Calculated properties

Formula & Symmetry & Case & Functional & Remark & Result \\
\hline
alpha-NbPt3 & - & (100) face, 9.1 Å thick film & PET-MAD-S 1.6 (machine-learned potential) & - & surface energy γ 1.97 J/m² \\
Ti3Sn & I4/mmm & (100) face, 6.0 Å thick film & PBEsol & - & surface energy γ 1.81 J/m² \\
MnCo4In & F-43m & neutral V_In, 24-atom host supercell & PBEsol & doubtful & cell spin magnetic moment 37.91 Bohr magnetons \\
NaICl2 & P6_3/mmc & - & LAK & doubtful: it includes the strain energy of another functional's geometry & E_f -1.25 eV/atom \\
Au6Cu3Ga2 & P-1 & - & r2SCAN & - & min. optical phonon freq. at Γ (imag. as negative) 10.36 cm⁻¹ \\
AuAsTe & Pnma & neutral V_Te, 24-atom host supercell & AM05 & - & electronic DOS in a window of about ±0.4 eV centered on the Fermi energy 0.361 states/eV per atom \\
ZrTa2Nb3 & P4/mmm & (110) face, 7.0 Å thick film & PBEsol & - & electronic DOS in a window of about ±0.2 eV centered on the Fermi energy 1.428 states/eV per atom \\
AuBi2Sb & R-3m & (11-20) face, 10.7 Å thick film & PBEsol & - & vacuum work function 4.34 eV \\
Y2ZnGa3 & P3m1 & neutral V_Y (site 1 of 2), supercell size: 24 atoms, reference: pure elements & HSE06 & doubtful: it includes the strain energy of another functional's geometry & formation energy E_f 2.57 eV \\
CrRu3 & P-6m2 & W substituting for Cr, 1 in 9 & PBEsol+DMFT & - & largest long-lived d-shell local moment in the paramagnetic state 0.553 Bohr magnetons; largest instantaneous d-shell moment m_inst 2.162 Bohr magnetons \\
Sc4AlInSe2 & P2/m & - & r2SCAN & - & cell volume per atom 21.8 A^3/atom \\
Hf4TaSe10 & C2/m & neutral Cu_i, 30-atom host supercell & r2SCAN+D3(BJ) & - & maximum change in position of a host atom 0.332 angstrom \\
Pd2Bi2TeSe & P2_1 & - & SCAN & doubtful: it includes the strain energy of another functional's geometry & E_f -0.35 eV/atom \\
cobalt metal & P6/mmm & (0001) face, 10.4 Å thick film & PBEsol & - & magnetic moment 1.66 Bohr magnetons per atom \\
NiAuSn4 & P2_1/c & (010) face, 12.7 Å thick film & r2SCAN+rVV10 & - & vacuum work function 4.48 eV \\
Nb4Mo8IrRh3 & Cm & - & PBEsol & - & E_f -0.14 eV/atom \\